compound; space group; system; theory; result
Ba3Cu2Sc2O5S2; I4/mmm; holes; r2SCAN+SOC; "S (900 K, doping 1e+18 cm⁻³) 715 μV K⁻¹; S (900 K, doping 1e+19 cm⁻³) 517 μV K⁻¹; S (900 K, doping 1e+20 cm⁻³) 319 μV K⁻¹; S (900 K, doping 1e+21 cm⁻³) 128 μV K⁻¹"
Ba2Ag2NpS5; C2/m; -; r2SCAN+rVV10; "mean Ag on-site force constant 61 N/m; mean Ba on-site force constant 72 N/m; mean Np on-site force constant 184 N/m; mean S on-site force constant 98 N/m"
pyrite platinum diphosphide; -; -; r2SCAN+SOC; "intrinsic charge-carrier density (ni, 600 K) 4.1e+14 cm⁻³; intrinsic charge-carrier density (ni, 900 K) 7.3e+16 cm⁻³"
Mn3Ir; P6_3/mmc, #194; -; r2SCAN; "dν/dP of the highest-wavenumber mode 2.6 cm-1/GPa; −∂ln ν/∂ln V for the topmost phonon mode 1.28; lowest Grüneisen parameter among modes from 50 cm-1 upward 0.1; bulk modulus B 134 GPa"